Calculated properties

formula; symmetry; system; functional; remark; mean Fermi speed [10⁵ m/s]
WCo2Ni; P4/mmm; -; LDA; -; 2.486
Re3Si; Fm-3m; at the lattice parameters of Ti3Si; HSEsol; doubtful; 4.081
YAgCuSn; F-43m; on the lattice of YAgCuPb; WC; doubtful; 8.407
SiPd2; I4/mmm; +2.25% shear strain between [100] and [001]; SCAN+rVV10; doubtful; 8.377